Calculated properties

| Formula | System | Theory | Remark | Local s spin magnetization inside the PAW sphere [electrons] | on-site p spin magnetisation within the PAW radius [electrons] | l = 2 spin population in the atom's PAW augmentation sphere [electrons] |
|---|---|---|---|---|---|---|
| amorphous InGaZnO4 of low density (5.24 g/cm³) | In atom (neighbours O at 2.03, 2.16, 2.21 and 2.24 Å; nearest metal In at 3.03 Å; 2.46 Å from the defect) at an O vacancy (charge +1; the missing O was bonded to 2 In and 2 Zn; nearest metals In at 2.2 Å, Zn at 2.4 Å, In at 2.5 Å, Zn at 2.6 Å and Ga at 3.7 Å) | LAK on r²SCAN geometries | a learned potential made the glass; this form is never the stable one in HSE06 | 0.059 | 0.038 | 0.005 |